Computed values

r²SCAN run on AlAs (F-43m) at a substitutional Mg doping level of 6.8×10²⁰ cm⁻³ (Al-site dopant fraction x = 3.12%), non-SOC calculation, ordered array of neutral impurities, host at its undoped r2SCAN lattice constants (remark: not checked against measurements) finished: Fermi level depth below the valence band maximum (undoped host, rigid-band approximation, same hole concentration) = 0.144 eV, DOS at the Fermi level in the rigid-band approximation (undoped host, same hole density) = 7e+21 per eV per cm³
r²SCAN run on GaP (space group F-43m) doped with Si to 1.5×10²¹ cm⁻³ (6.25% substitution of P), non-SOC calculation, ordered array of neutral impurities, host at its undoped r2SCAN lattice constants (remark: not checked against measurements) finished: Fermi level depth below the valence band maximum (undoped host, rigid-band approximation, same hole concentration) = 0.335 eV, DOS at the Fermi level in the rigid-band approximation (undoped host, same hole density) = 7.3e+21 per eV per cm³
HSE06 on r2SCAN geometries run on AlP (F-43m) with Be on 3.12% of the Al sites (7.6×10²⁰ cm⁻³), periodic array of neutral dopants, at the undoped r2SCAN lattice, no spin-orbit coupling (remark: not checked against measurements) finished: depth of the Fermi level below the VBM = 0.136 eV, distance of the Fermi level below the bottom of the conduction band = 2.381 eV
r²SCAN run on GaSb (F-43m) at a substitutional Hg doping level of 5.5×10²⁰ cm⁻³ (Ga-site dopant fraction x = 3.12%), periodically repeated neutral impurity, at the pure host's r2SCAN+rVV10 lattice constants, SOC not included (remark: not checked against measurements) finished: E_VBM − EF of the pure host at equal hole concentration with a homogeneous compensating background charge = 0.253 eV
TASK on r2SCAN geometries run on CdTe (F-43m) with Cu on 3.12% of the Cd sites (4.5×10²⁰ cm⁻³), periodic array of neutral dopants, at the undoped r2SCAN+rVV10 lattice, no spin-orbit coupling (remark: not checked against measurements) finished: E_VBM − EF of the pure host at equal hole concentration with a homogeneous compensating background charge = 0.127 eV
TASK on r2SCAN geometries run on SiGe (F-43m) at a substitutional Mg doping level of 7.3×10²⁰ cm⁻³ (Si-site dopant fraction x = 3.12%), ordered-alloy model without spin-orbit coupling, periodic arrangement of neutral dopant atoms, undoped bulk r2SCAN cell dimensions (remark: not checked against measurements) finished: Fermi level depth below the valence band maximum (undoped host, rigid-band approximation, same hole concentration) = 0.501 eV, DOS at the Fermi level in the rigid-band approximation (undoped host, same hole density) = 5e+21 per eV per cm³
r²SCAN run on GaP (F-43m) with Mg on 6.25% of the Ga sites (1.5×10²¹ cm⁻³), periodic array of neutral dopants, at the undoped r2SCAN lattice, no spin-orbit coupling (remark: not checked against measurements) finished: E_VBM − EF of the pure host at equal hole concentration with a homogeneous compensating background charge = 0.333 eV
TASK on r2SCAN geometries run on InP (F-43m) at a substitutional Hg doping level of 3.1×10²⁰ cm⁻³ (In-site dopant fraction x = 1.56%), periodically repeated neutral impurity, at the pure host's r2SCAN+rVV10 lattice constants, SOC not included (remark: not checked against measurements) finished: Fermi level depth below the valence band maximum (undoped host, rigid-band approximation, same hole concentration) = 0.116 eV, DOS at the Fermi level in the rigid-band approximation (undoped host, same hole density) = 4e+21 per eV per cm³